Crystal  System  Theory  Remark  Thermochemical threshold at 0 K [eV]
gas-phase dissociative ionization e⁻ + GeMe(OMe)3 → GeMe(OMe)2⁺ + OCH3 + 2 e⁻  -  r2SCAN-D4//ωB97X-D3(BJ)  not checked against measurements  10.32
ion-pair production in the gas phase (e + HfF<sub>2</sub>(OH)<sub>2</sub> → HfF<sub>2</sub>(OH)⁺ + OH⁻ + e)  -  B2GP-PLYP-D3(BJ)//ωB97X-D3(BJ)  not checked against measurements  11.48
gas-phase dissociative ionization e⁻ + ZnCl(Me-amd) → ZnCl + Me-amd⁺ (rearranged) + 2 e⁻  Me-amd: N,N'-dimethylacetamidinato  PBE0-D3(BJ)//ωB97X-D3(BJ)  not checked against measurements  11.76
the gas-phase dissociative ionization e⁻ + FeH2(CO)4 → FeH(CO)4⁺ + H + 2 e⁻  -  B2GP-PLYP-D3(BJ)//ωB97X-D3(BJ)  not checked against measurements  11.68
gas-phase dissociative electron attachment e⁻ + c-C5HF7 → C5F7 (SMILES FC1=[C]C(F)(F)C(F)(F)C1(F)F) + H⁻  parent molecule: 1,3,3,4,4,5,5-heptafluorocyclopentene  PBE0-D3(BJ)//ωB97X-D3(BJ)  not checked against measurements  4.36
gas-phase electron-impact dissociative ionization MoF<sub>3</sub> + e⁻ → F⁺ + MoF<sub>2</sub> + 2e⁻  -  ωB97M-V//ωB97X-D3(BJ)  not checked against measurements  22.88
capture of a free electron by vapor-phase S(OH)<sub>2</sub> with dissociation to S(OH)⁻ + OH  -  PBE0-D3(BJ)//ωB97X-D3(BJ)  not checked against measurements  1.60
gas-phase dissociative ionization e⁻ + TaF5(PMe3) → TaF5⁺ + PMe3 + 2 e⁻  -  PBE0-D3(BJ)//ωB97X-D3(BJ)  not checked against measurements  14.56
gas-phase ion-pair formation e⁻ + W(NtBu) → W⁻ + NtBu⁺ (rearranged) + e⁻  -  ωB97M-V//ωB97X-D3(BJ)  not checked against measurements  10.30
the gas-phase dissociative electron attachment e⁻ + CoBr2 → CoBr + Br⁻  -  PBE0-D3(BJ)//ωB97X-D3(BJ)  not checked against measurements  0.38
ion-pair production in the gas phase (e + SiCl<sub>3</sub>(SH) → SiCl<sub>3</sub>⁺ + SH⁻ + e)  -  ωB97M-V//ωB97X-D3(BJ)  not checked against measurements  9.35
the gas-phase dissociative electron attachment e⁻ + MnO2Cl → MnO2 + Cl⁻  -  CCSD(T)//ωB97X-D3(BJ)  not checked against measurements; some of this molecule's thresholds have a large triples correction; a ground state's spin is unsure; spin-contaminated  -0.09
gas-phase dissociative ionization e⁻ + SnMeF → SnMe⁺ + F + 2 e⁻  -  PBE0-D3(BJ)//ωB97X-D3(BJ)  not checked against measurements  11.73
gas-phase dissociative ionization e⁻ + MgMe(NH2) → Mg(NH2)⁺ + CH3 + 2 e⁻  -  r2SCAN-D4//ωB97X-D3(BJ)  not checked against measurements  9.65
the gas-phase dissociative electron attachment e⁻ + SiH2(NHMe2) → SiH(NHMe2) + H⁻  -  PBE0-D3(BJ)//ωB97X-D3(BJ)  not checked against measurements  2.59
the gas-phase dissociative electron attachment e⁻ + Ru(CO)2(CNMe) → Ru(CO)2⁻ + CNMe  CNMe: methyl isocyanide  ωB97M-V//ωB97X-D3(BJ)  not checked against measurements  0.58
the gas-phase dissociative ionization e⁻ + TeH(OMe) → Te(OMe)⁺ + H + 2 e⁻  -  B2GP-PLYP-D3(BJ)//ωB97X-D3(BJ)  not checked against measurements  10.75
gas-phase ion-pair formation e⁻ + RhCp(N2) → RhCp⁻ + N2⁺ + e⁻  -  B2GP-PLYP-D3(BJ)//ωB97X-D3(BJ)  not checked against measurements; a ground state's spin is unsure  15.86
C<sub>2</sub>H<sub>5</sub>⁺ formation from gas-phase C<sub>2</sub>H<sub>5</sub>F (e⁻ + C<sub>2</sub>H<sub>5</sub>F → C<sub>2</sub>H<sub>5</sub>⁺ + F + 2e⁻)  parent molecule: fluoroethane  CCSD(T)//ωB97X-D3(BJ)  -  12.88
gas-phase dissociative electron attachment e⁻ + AlCpCl2 → AlCl2⁻ + Cp  -  r2SCAN-D4//ωB97X-D3(BJ)  not checked against measurements  1.15
I⁻ formation from gaseous SiFClI<sub>2</sub> by electron-induced ion-pair dissociation, leaving SiFClI⁺  -  CCSD(T)//ωB97X-D3(BJ)  not checked against measurements  7.89
process e⁻ + P(SiH<sub>3</sub>) → P⁻ + SiH<sub>3</sub> (DEA, gas phase)  -  PBE0-D3(BJ)//ωB97X-D3(BJ)  not checked against measurements  1.93
gas-phase dissociative ionization e⁻ + AlCl2(NMe3) → AlCl(NMe3)⁺ + Cl + 2 e⁻  -  ωB97M-V//ωB97X-D3(BJ)  not checked against measurements  10.58
loss of Cl⁻ from TaCl<sub>4</sub>I on gas-phase electron attachment to leave neutral TaCl<sub>3</sub>I  -  B2GP-PLYP-D3(BJ)//ωB97X-D3(BJ)  not checked against measurements  0.19
gas-phase dissociative electron attachment e⁻ + InMeF → InF⁻ + CH3  -  CCSD(T)//ωB97X-D3(BJ)  not checked against measurements  0.24
gas-phase dissociative ionization e⁻ + GeCl2(SMe2) → GeCl(SMe2) + Cl⁺ + 2 e⁻  -  PBE0-D3(BJ)//ωB97X-D3(BJ)  not checked against measurements  16.96
loss of Cl⁻ from CHCl on gas-phase electron attachment to leave neutral CH  -  r2SCAN-D4//ωB97X-D3(BJ)  not checked against measurements; a ground state's spin is unsure  0.75
loss of H⁻ from AsH(CF<sub>3</sub>) on gas-phase electron attachment to leave neutral As(CF<sub>3</sub>)  -  r2SCAN-D4//ωB97X-D3(BJ)  not checked against measurements  2.26
Cl⁻ formation from gaseous MoFCl<sub>2</sub> by electron-induced ion-pair dissociation, leaving MoFCl⁺  -  B2GP-PLYP-D3(BJ)//ωB97X-D3(BJ)  not checked against measurements  9.24
gas-phase dissociative electron attachment e⁻ + IrCp(NMe3) → IrCp⁻ + NMe3  -  ωB97M-V//ωB97X-D3(BJ)  not checked against measurements  0.70
reaction BH<sub>2</sub>(NH<sub>2</sub>)(g) + e⁻ → BH<sub>2</sub>⁺(g) + NH<sub>2</sub>(g) + 2e⁻  -  ωB97M-V//ωB97X-D3(BJ)  not checked against measurements  14.27
gas-phase ion-pair formation e⁻ + BCl(NMe3) → BCl⁻ + NMe3⁺ + e⁻  -  ωB97M-V//ωB97X-D3(BJ)  not checked against measurements  8.36